DFT results

Task: estimate the DFT-HSE06 result for Al at an interstitial site (Al$_{\mathrm{i}}$) in MgO (remark: a further charge may be stable; a lower state may be missing; this method missed its lab check).
Answer: most positive thermodynamically stable charge state 3 e and minimum stable charge state 0.00 e

Q: What does r2SCAN with HSE06 band edges give for interstitial Cl in WO3 (P21/c) (remark: a lower state may be missing; a further charge may be stable)?
A: The most positive thermodynamically stable charge state is 3 e and the minimum stable charge state is -1 e.

Q: What does r2SCAN with HSE06 band edges give for interstitial Ta in cubic SrTiO3 (Pm-3m) (remark: a lower state may be missing; a further charge may be stable)?
A: The most positive thermodynamically stable charge state is 5 e and the minimum stable charge state is 3 e.

Q: What does DD-RSH-CAM give for H at an interstitial site (H$_{\mathrm{i}}$) in monoclinic Ga$_{2}$O$_{3}$ (remark: a lower state may be missing; a further charge may be stable; this method missed its lab check)?
A: The most positive thermodynamically stable charge state is 1 e and the minimum stable charge state is -1 e.

Task: estimate the r2SCAN with HSE06 band edges result for an Al-on-Si substitution (AlSi) in 4H-SiC (on the 2b site with 4 C neighbours at a mean 1.89 Å) (remark: a further charge may be stable; this method missed its lab check).
Answer: most positive thermodynamically stable charge state 0.00 e and minimum stable charge state -1 e

Q: What does DFT-HSE06 give for Mg at an interstitial site (Mg$_{\mathrm{i}}$) in 2H-MoSe$_{2}$ (remark: a further charge may be stable; a lower state may be missing; this method missed its lab check)?
A: The most positive thermodynamically stable charge state is 2 e and the minimum stable charge state is 0.00 e.

Task: estimate the DD-RSH-CAM result for F at an interstitial site (F$_{\mathrm{i}}$) in HfSiO$_{4}$ (No. 141) (remark: a lower state may be missing; the guest may have taken a host atom's site; this method missed its lab check).
Answer: most positive thermodynamically stable charge state 3 e

Task: estimate the DD-RSH-CAM result for a Ru-on-Zr substitution (RuZr) in polar orthorhombic ZrO$_{2}$ (remark: the carriers may be the host's own; a charge may not be stable).
Answer: most positive thermodynamically stable charge state 4 e

Task: estimate the DD-RSH-CAM result for Al on Ti's site in tetragonal BaTiO3 (P4mm) (remark: the perfect host is probably unstable at 0 K; this method missed its lab check).
Answer: most positive thermodynamically stable charge state 1 e and minimum stable charge state -1 e

Task: estimate the DD-RSH-CAM result for W at an interstitial site (W$_{\mathrm{i}}$) in AlN (remark: a lower state may be missing; a further charge may be stable; a charge may not be stable; this method missed its lab check).
Answer: most positive thermodynamically stable charge state 6 e

Task: estimate the r2SCAN with HSE06 band edges result for Fe at an interstitial site (Fe$_{\mathrm{i}}$) in ZnInGaO$_{4}$ (No. 160) (remark: a lower state may be missing; the guest may have taken a host atom's site; a further charge may be stable).
Answer: most positive thermodynamically stable charge state 3 e

Q: What does DD-RSH-CAM give for a B-on-N substitution (BN) in sinoite (Si$_{2}$ON$_{2}$) (remark: a further charge may be stable)?
A: The most positive thermodynamically stable charge state is 4 e and the minimum stable charge state is -2 e.